First-principles data

When gaseous NHF⁻ (triplet, in loosely held pieces, anion of: fluorohydridonitrogen) is calculated with ωB97X-D3(BJ), the Hirshfeld charge on the N atom is -0.33 e, the Hirshfeld charge on the H atom is 0.03 e, the Hirshfeld charge on the F atom is -0.70 e, the Hirshfeld spin population on the N atom is 1.90, the Hirshfeld spin population on the H atom is 0.09 and the Hirshfeld spin population on the F atom is 0.01.